Computed values

formula & system & functional & remark & result \\
\hline
InGaZnO4 (R3m) with Y on 25% of the Ga sites (3.1×10²¹ cm⁻³) & crystal with Ga and Zn in separate layers, periodic array of neutral dopants, at the undoped r2SCAN lattice, no spin-orbit coupling & r²SCAN & not checked against measurements & scattering potential of the dopant for conduction electrons (product of cell volume and r.m.s. matrix element, wave vector change 1.12 Å⁻¹, 2.69 eV from the band edge) 80 eV Å³ \\
atomic C adsorbed on Ru(0001) precovered with 3.9 O per nm² & 1.02 nm² cell & rev-vdW-DF2 & this method missed its lab check on clean surfaces & E$_{form}$ using CH$_{4}$ gas and H$_{2}$ gas as references 1.84 eV; change in E$_{ads}$ with respect to the pristine surface (positive = less strongly bound) 0.74 eV \\
amorphous In-Ga-Zn oxide (In:Ga:Zn = 4:2:3) & O atom (bonded to 1 In, 1 Ga and 1 Zn at 1.89 to 2.10 Å), defect-free, quenched sample 5 & r²SCAN with semicore states & such values missed their lab check; a learned potential made the glass & nuclear quadrupole coupling constant C_Q of ¹⁷O 4.98 MHz \\
alpha-arsenic(III) selenide & Mo$_\text{i}$ defect, under the most favourable growth conditions for the dopant, Δμ_Mo = -1.8 eV relative to the elemental phase & r²SCAN+rVV10 with HSE06 band edges & a lower state may be missing; not checked against measurements & E$_{form}$ at the VBM (q = +3) 0.94 eV; E$_{form}$ at the VBM (q = +2) 1.54 eV; E$_{form}$ at the VBM (q = +1) 2.14 eV; E$_{form}$ at the VBM (q = 0) 3.02 eV; E$_{form}$ at the VBM (q = -1) 4.29 eV; E$_{form}$ at the VBM (q = -2) 5.88 eV \\